RbCsSc2Se4 (P-6m2) | HSE06 | theoretical band gap: 2.33 eV